With GGA-PBEsol, we obtain for Cr2AgScO8 in I-4m2 a hole effective mass (harmonic mean over directions) of 2.062 m0.
With TM, we obtain for Ta2SnO6 in C2/m a hole effective mass (harmonic mean over directions) of 1.685 m0.